| Formula | System | Method | Remark | d<sub>33</sub>,eff of a clamped film along the film normal [pm/V] |
|---|---|---|---|---|
| wurtzite Al<sub>0.67</sub>Sc<sub>0.33</sub>N with 16.7% La on the cation sublattice | (0001) film, 0% epitaxial strain, one Al<sub>24</sub>Sc<sub>16</sub>La<sub>8</sub>N<sub>48</sub> SQS supercell, single-domain state | r2SCAN | the same calculation in r2SCAN+rVV10 missed its lab check | 10.11 |
| Hf<sub>0.5</sub>Zr<sub>0.5</sub>O<sub>2</sub> (polar orthorhombic Pca2₁) doped with Y on 6.25% of the cation sublattice and charge-balanced by vacancies on 1.56% of O sites | film orientation (001), biaxial strain -3%, alloy model: one Hf<sub>15</sub>Zr<sub>15</sub>Y<sub>2</sub>O<sub>63</sub> SQS, domain state: single, tensor axes: 1 = long axis, 3 = P direction from the fluorite reference | r2SCAN+rVV10 | not checked against measurements; functionals disagree widely | -1.55 |
| wurtzite AlN with 8.33% B on the cation sublattice | (0001) film, +3% epitaxial strain, one Al<sub>44</sub>B<sub>4</sub>N<sub>48</sub> SQS supercell, single-domain state | r2SCAN+rVV10 | this method missed its lab check | 7.00 |
| Y/Ta co-substituted Pca2₁ ZrO<sub>2</sub> (Y on 6.25% of cation sites, Ta on 6.25% of cation sites) | film orientation (001), biaxial strain 0%, alloy model: one Zr<sub>28</sub>Y<sub>2</sub>Ta<sub>2</sub>O<sub>64</sub> SQS, domain state: single, tensor axes: 1 = long axis, 3 = P direction from the fluorite reference | r2SCAN+rVV10 | not checked against measurements | -4.64 |
| Hf<sub>0.5</sub>Zr<sub>0.5</sub>O<sub>2</sub> (polar orthorhombic Pca2₁) doped with Mg on 6.25% of the cation sublattice and charge-balanced by vacancies on 3.12% of O sites | film orientation (111), biaxial strain 0%, alloy model: one Hf<sub>15</sub>Zr<sub>15</sub>Mg<sub>2</sub>O<sub>62</sub> SQS, domain state: single, tensor axes: 1 = long axis, 3 = P direction from the fluorite reference | r2SCAN+rVV10 | not checked against measurements | -0.36 |
| polar o-phase of ZrO<sub>2</sub> (Pca2₁) | (101) film, -2% biaxial strain, single domain, axis 1 = long axis, axis 3 ∥ P (fluorite reference) | r2SCAN | not checked against measurements | -6.86 |
| wurtzite Al<sub>0.75</sub>Sc<sub>0.25</sub>N with 16.7% Y on the cation sublattice | (0001) film, +2% epitaxial strain, one Al<sub>28</sub>Sc<sub>12</sub>Y<sub>8</sub>N<sub>48</sub> SQS supercell, single-domain state | LDA | the same calculation in r2SCAN+rVV10 missed its lab check | 24.02 |
| zinc- and titanium-codoped wurtzite AlN, with 16.7% and 16.7% of cation sites occupied, respectively | (0001) film, +2% epitaxial strain, one Al<sub>32</sub>Zn<sub>8</sub>Ti<sub>8</sub>N<sub>48</sub> SQS supercell, single-domain state | r2SCAN+rVV10 | this method missed its lab check | 9.33 |
| polar orthorhombic (Pca21) ZrO2 with N on 3.12% of the anion sites and compensating vacancies on 1.56% of the O sites | (111) film at +2% biaxial strain, Zr32O61N2 cell, single domain, axis 1 the long one and 3 along the polarization as counted from fluorite | r2SCAN+rVV10 | not checked against measurements | 0.22 |
| polar orthorhombic (Pca21) ZrO2 with Zn on 3.12% of the cation sites and compensating vacancies on 1.56% of the O sites | (111) film at 0% biaxial strain, one quasi-random Zr31ZnO63 cell, single domain, axis 1 the long one and 3 along the polarization as counted from fluorite | LDA | not checked against measurements | -1.63 |
| polar orthorhombic (Pca21) ZrO2 with Ge on 6.25% of the cation sites | (111) film at +2% biaxial strain, one quasi-random Zr30Ge2O64 cell, single domain, axis 1 the long one and 3 along the polarization as counted from fluorite | r2SCAN+rVV10 | not checked against measurements; the polar phase is strongly distorted | 1.89 |
| zinc- and titanium-codoped wurtzite AlN, with 8.33% and 8.33% of cation sites occupied, respectively | (0001) film, -2% epitaxial strain, one Al<sub>40</sub>Zn<sub>4</sub>Ti<sub>4</sub>N<sub>48</sub> SQS supercell, single-domain state | r2SCAN | the same calculation in r2SCAN+rVV10 missed its lab check | 3.20 |